DFT results

compound	symmetry	case	method	binding energy of an extra nitrogen atom to the host lattice [eV]	V(host + one N atom) − V(host) [Å³]	difference in total cell magnetic moment (with minus without one interstitial N atom) [Bohr magnetons]
Y₃As₂Te	P3̄m1, no. 164	Nᵢ defect	r²SCAN+rVV10	-0.03	17.1	0.00